Calculated properties

Task: estimate the LAK on r2SCAN geometries result for an O atom (bonded to 1 In, 1 Ga and 1 Zn; 3.14 Å from the defect) at an O vacancy (charge +2; the missing O was bonded to 3 In and 1 Ga; nearest metals In at 1.7 Å, Ga at 2.5 Å, In at 2.5 Å, In at 2.6 Å and Zn at 3.0 Å) in amorphous InGaZnO4 of low density (5.53 g/cm³) (remark: such values missed their lab check; a learned potential made the glass; includes a lasting rearrangement of the glass).
Answer: ¹⁷O quadrupole coupling constant (C_Q) -4.77 MHz